DFT results

Formula, Functional, Remark, E_act vs. separately adsorbed reactants [eV]
reaction MoCp2* + O* → Mo(Cp)* + cyclo[CH(O)CHCHCHCH]* on Mo(111), rev-vdW-DF2, "this method missed its lab check; only an estimate, as no saddle converged", 2.14
the reaction N2H4* + F* → NH2NH* + HF* on Ru(0001), rev-vdW-DF2, this method missed its lab check; a lower minimum lies just before the saddle, 0.41